First-principles data

Task: estimate the r²SCAN result for silver gallium selenide (P3m1, #156).
Answer: density 6.360 g/cm³, mean distance to the nearest neighbour 2.578 Å, lattice constant a 3.768 Å, lattice constant c 7.127 Å and mean distance from the Se site to its first shell of neighbours 2.649 Å
In experiments on AgGaSe2 (chalcopyrite, I-42d), the density is 5.7 g/cm³ (298 K).

Task: estimate the r²SCAN result for ordered In$_{0.4}$Ga$_{0.6}$As$_{0.4}$P$_{0.6}$ (Imm2, #44).
Answer: density 4.854 g/cm³, mean distance to the nearest neighbour 2.442 Å, lattice constant a 4.029 Å, lattice constant b 4.029 Å, lattice constant c 28.73 Å and mean distance from the P site to its 4 nearest neighbours 2.445 Å

Q: What does r²SCAN give for PbRhO3 (P63/mmc)?
A: The density is 8.885 g/cm³, the mean distance to the nearest neighbour is 2.155 Å, the lattice constant a is 5.558 Å, the lattice constant c is 5.003 Å and the mean distance from the Pb site to its 12 nearest neighbours is 2.888 Å.

Task: estimate the r2SCAN+rVV10 result for PbSi$_{6}$C$_{3}$ (R3m, #160).
Answer: density 4.603 g/cm³, mean distance to the nearest neighbour 2.036 Å, lattice constant a 3.156 Å, lattice constant c 51.67 Å and mean distance from the Pb site to its first shell of neighbours 2.579 Å